First-principles data

We ran HSE06, intrinsic part, bands filled at 300 K on BiPoSb in P3m1 and found that its spin Hall conductivity (HSE06) is 735 ħ/e S/cm and its σSH (HSE06, spin ∥ spin current) is 137 ħ/e S/cm.
We ran DFT (r2SCAN) on InN in Pm-3n and found that its incompressibility is 112 GPa. Experiment gives InN (wurtzite, P63mc) a bulk modulus of 125 GPa (X-ray diffraction).
When Br4Cl2H8Mg2O8Zn3 in P-1 is calculated with r2SCAN+rVV10 with independent particles and HSE06's gap, at long wavelengths, the static birefringence Δn (IPA) is 0.826 and the independent-particle refractive index in the long-wavelength limit is 1.95.
We ran DFT (r2SCAN) on Gd2Fe3Ni7 in P2/m and found that its enthalpy of formation is -0.23 eV/atom.
We ran hybrid DFT (HSE06) on ordered BeSe0.25S0.75 in P-43m and found that its net spin moment is 0.00 μB/atom.
When Bi3I6Te2Tl(100) surface in C2 is calculated with r2SCAN+rVV10, the γ_surf is 0.22 J/m².
When BaNb3O8 in Amm2 is calculated with DFT (r2SCAN), the enthalpy of formation is -2.96 eV/atom.
When Li2CuIn2AlTe6 in I-42d (gap: HSE06, wavelength: 248, thickness: 500) is calculated with r2SCAN with independent particles and HSE06's gap, at long wavelengths, the independent-particle refractive index in the long-wavelength limit is 2.66 and the static birefringence Δn (IPA) is 0.008.
When Mg3N16Zr12 in R-3m is calculated with DFT (r2SCAN), the ΔR between polarizations at 633 nm is 5 points, the average interband ε2 from 800 to 2500 nm is 1.5, the average C_abs/V of a small sphere in water (λ = 700–1350 nm) is 31.8 μm² per μm³ and the average C_abs/V of a small sphere in water (λ = 400–700 nm) is 12.1 μm² per μm³.
When GaO3Sc in Pna21 is calculated with DFT (r2SCAN), the V/N is 11.3 Å³ per atom.
We ran an optimally tuned hybrid (PBE-based) on Pd2I3Br in P21 and found that its optimally tuned short-range exact-exchange fraction is 35.4 % and its spread of the Wannier function used for tuning is 2.32 Å².
We ran r2SCAN+rVV10 on NiAs-type NiTe in P63/mmc and found that its middle principal plasma frequency normalised by the highest is 0.81, its solar-weighted absorptance of a planar surface is 31 %, its plasmonic quality factor −ε1/ε2 at 350 nm is 0.00, its 350 nm reflectivity is 40 % and its ΔR between polarizations at 350 nm is 1 points.
When Ag3AsSe4 in I-42m is calculated with DFT (r2SCAN), the V/N is 26.1 Å³ per atom.
When Bi7Ga2O11 in Aem2 is calculated with DFT (r2SCAN), the computed band gap is 0.00 eV.
We ran DFT (r2SCAN) on ZnBeTe2 in P3m1 and found that its density ρ is 5.34 g/cc, its formation energy with respect to competing phases is 29 meV per atom and its crystal binding energy relative to isolated atoms is 2.94 eV/atom.
We ran DFT (r2SCAN) on IrPt3S8 in P2/m and found that its enthalpy of formation is -0.45 eV/atom.